First-principles data

[HISS] O vacancy with added Cl near the interface of amorphous HfO₂ on monolayer MoS₂, 1.1 Å into the a-HfO₂ from interface 1 (remark: one site in one model; shallow levels aren't counted): stable charge across the gap of monolayer MoS2 = 1 e